Calculated properties

1. amorphous InGaZnO4 generated with a cooling rate of 270 K/ps, O atom (bonded to 2 In and 1 Ga at 1.84 to 2.14 Å), defect-free quenched configuration #5: r2SCAN with semicore states (remark: such values missed their lab check; a learned potential made the glass) C_Q (e²qQ/h) of ¹⁷O 6.09 MHz
2. amorphous In-Ga oxide (In:Ga = 1:5), O atom (bonded to 3 Ga at 1.84 to 1.97 Å), defect-free, quenched sample 1: HSE06 on r2SCAN geometries (remark: such values missed their lab check; a learned potential made the glass) C_Q (e²qQ/h) of ¹⁷O 4.92 MHz